crystal & space group & case & method & remark & result \\
\hline
SiO2(101) (α-cristobalite, NH2 coverage 4.9 nm⁻²) & - & reaction aniline → NHPh* + H* (by N-H scission, opening one of the surface's Si-O bonds), 10 Pa gas pressure, 1.63 nm² cell & transition-state theory on optB88-vdW//r2SCAN+rVV10 & r2SCAN+rVV10 missed its lab check on sticking probabilities; the product can fall back, so it assumes a further step that takes 1 s; the slab has a lower form; the surface is metastable, as it has a lower form; with estimated vibrations & log10 of the site-normalized net reaction rate in s⁻¹ at 150 °C, with competing channels neglected -21.8; log10 of the site-normalized net reaction rate in s⁻¹ at 250 °C, with competing channels neglected -20.4; log10 of the site-normalized net reaction rate in s⁻¹ at 350 °C, with competing channels neglected -19.4; log10 of the site-normalized net reaction rate in s⁻¹ at 450 °C, with competing channels neglected -18.7 \\
ZrNi2Al5 & #139 & after r2SCAN structural relaxation & DFT (PBEsol) & - & mean Fermi velocity vF 5.80 ×10⁵ m/s \\
amorphous HfO2 with 6.7 OH per nm² & - & reaction O-H* + Hf(NMe2)4 → O-Hf(NMe2)3* + HNMe2 (Hf(NMe2)4 = tetrakis(dimethylamido)hafnium) at a full inhibitor layer of hexanethiol (bound by HexSH + OH* → C6H13S* + H2O; 4.2 per nm²), less one molecule per cell,, 1.19 nm² cell & r2SCAN+rVV10 & not checked against measurements; one patch of a glass that a learned potential made & reaction energy to the adsorbed products, relative to the separated reactants 0.28 eV \\
gas-phase reaction Co(Me-amd)2 → Co(Me-amd)(CH3) + CH3NCNCH3 & - & Me-amd: N,N'-dimethylacetamidinate & r2SCAN+rVV10//PBE0-D3(BJ) & the same calculation in ωB97M-V missed its lab check on main-group barriers; the saddle lies below the separated products; a ground state's spin is unsure; a bond opens before this saddle, over an unknown barrier & activation enthalpy at 298 K (one step) 214.0 kJ mol⁻¹ \\